Simulation summary

According to HSE06 ΔSCF on r2SCAN geometries, the C_As-Sn_Ga complex in cubic gallium arsenide (charge 0, atom: As with 3 Ga at 2.46 to 2.48 Å and 1 Sn at 2.64 Å, 2.6 Å from the defect) (remark: such values missed their lab check; one k-point can split like atoms by about 0.3 eV) has a core-level As 3d binding-energy shift (relative to the perfect crystal) of 0.18 eV.
According to PBEsol ΔSCF on HSE06 geometries, an As atom (bonded to 1 S at 2.39 Å, 1 Ga at 2.60 Å and 1 In at 2.69 Å; bonded to the added S; 0.9 Å into the In0.5Ga0.5As from the interface) at an As dangling bond (backed by one As, one Ga and one In) with S in place of the As (charge 0; 1.3 Å into the In0.5Ga0.5As from the interface) in a stack of Al2O3/As-terminated In0.5Ga0.5As(001) (remark: atoms' shifts narrowly missed their lab check; one small model of the interface; the alloy is an ordered stand-in) has a core-level As 3d binding-energy shift (relative to the same atom without the defect) of 0.30 eV, an initial-state part of the As 3d shift (relative to the same atom without the defect) of 0.32 eV and a final-state (screening) part of the As 3d shift (relative to the same atom without the defect) of -0.02 eV.